Calculated properties

compound, system, method, remark, result
O-site N dopant in amorphous InGaZnO (In/Ga/Zn = 3/1/2), "at an O site originally bonded to Zn at 1.93 Å, In at 2.17 Å, Zn at 2.22 Å, In at 2.26 Å, Fermi level at the conduction band minimum, against ½N2 and ½O2", HSE06 hybrid DFT, "a learned potential made the glass; not checked against measurements, and a related check on crystals missed; one site in one model", formation energy (charge +1) 5.28 eV; formation energy (charge -1) 4.41 eV
surface-bound Al(CH3CH(CH2)CH3)2 on Al3Ta(110) with aluminum termination, -, RPBE//rev-vdW-DF2, "the same calculation in rev-vdW-DF2 missed its lab check; some starts fell apart, so it may be short-lived", "formation energy (against Al(s), CH4(g) and H2(g)) 6.63 eV"
Ti(NH)Cl4 adsorbed on the N/Ti-terminated TiN(100) surface, -, RPBE//rev-vdW-DF2, the same calculation in rev-vdW-DF2 missed its lab check, "formation energy (against Ti(s), HCl(g), NH3(g) and H2(g)) -6.26 eV"
interstitial Cl in amorphous InGaZnO4 of low density (5.24 g/cm³), "at a site where it rests at charge -1 as a chloride ion, with Cl bonded to Zn at 2.47 Å, In at 2.64 Å, In at 2.71 Å, Fermi level at the conduction band minimum, against ½Cl2", HSE06 (relaxed in HSE06), a learned potential made the glass; not checked against measurements; one site in one model, formation energy (charge -1) -1.47 eV
Ni(Me-amd) adsorbed on Si-terminated NiSi2(111), "Me-amd: N,N'-dimethylacetamidinate", rev-vdW-DF2, this method missed its lab check, "formation energy (against Ni(s), CH4(g), NH3(g) and H2(g)) 2.36 eV"
Al(N(CH3)3) adsorbed on Al-terminated γ-TiAl(110), -, r2SCAN+rVV10//rev-vdW-DF2, the same calculation in rev-vdW-DF2 missed its lab check; the slab's lower magnetic state isn't used, "formation energy (against Al(s), CH4(g), NH3(g) and H2(g)) 1.73 eV"
interstitial N2 molecule in a-InGaZnO of composition In:Ga:Zn = 3:1:1, "at a site beside a void where it rests at charge 0 as an N2 molecule, with N bonded to no metal, and N bonded to no metal, Fermi level at the conduction band minimum, against N2 gas", HSE06 hybrid DFT, a learned potential made the glass; not checked against measurements; without dispersion; one site in one model, formation energy (charge 0) 0.89 eV
"O-O dimer formed by self-trapped holes (peroxide, defect charge +2) in an amorphous oxide with cation ratio In:Ga:Zn = 1:3:6", "on atoms within a few Å of an O site at the top of the valence band, originally bonded to Zn at 1.96 Å, Zn at 1.96 Å, Zn at 2.02 Å, Zn at 2.04 Å, Fermi level at the conduction band minimum, against the perfect film", HSE06 (relaxed in HSE06), "a learned potential made the glass; not checked against measurements, and a related check on crystals missed; one site in one model", formation energy (charge +2) 3.43 eV
F occupying the oxygen site in a-In2O3, "at an O site originally bonded to In at 2.10 Å, In at 2.18 Å, In at 2.21 Å, In at 2.22 Å, Fermi level at the conduction band minimum, against ½F2 and ½O2", DD-PBE0, a learned potential made the glass; not checked against measurements; one site in one model, formation energy (charge +1) -1.07 eV
C2 on Si-terminated HfSi(210) (b < c < a setting), -, optB88-vdW//rev-vdW-DF2, the same calculation in rev-vdW-DF2 missed its lab check, formation energy (against CH4(g) and H2(g)) 3.30 eV
AlHF adsorbed on Al/Ni-terminated NiAl(110), -, rev-vdW-DF2, this method missed its lab check, formation energy (against Al(s) and HF(g)) -2.24 eV
CHC adsorbed on the Co/Si-terminated CoSi(100) surface, -, r2SCAN+rVV10//rev-vdW-DF2, the same calculation in rev-vdW-DF2 missed its lab check; the slab's lower magnetic state isn't used, formation energy (against CH4(g) and H2(g)) 3.51 eV